DFT results

Q: What does GGA-PBEsol give for HfTi2Mo3N6 in P3m1 (-1.6% biaxial strain in the (0001) plane)?
A: The electronic density of states near the Fermi level (within about 0.4 eV) is 0.375 states/eV per atom, the ΔE vs. the undeformed cell is 10.25 meV/atom and the average in-plane normal stress (+ tensile, − compressive) is -10.36 GPa.

Q: What does GGA-PBE give for Ir₅B₄ in P6₃/mmc?
A: The electronic density of states near the Fermi level (within about 0.4 eV) is 0.394 states/eV per atom.

Task: estimate the GGA-PBEsol result for CoPtNi₄Cu₂ in P3m1 (pressure: 2.5 GPa).
Answer: electronic density of states near the Fermi level (within about 0.4 eV) 1.212 states/eV per atom, spin polarisation near the Fermi level -60.53 % and largest on-site spin moment 1.700 μB

Task: estimate the GGA-PBEsol result for SnGeSi₄ in Cm.
Answer: electronic density of states near the Fermi level (within about 0.4 eV) 0.047 states/eV per atom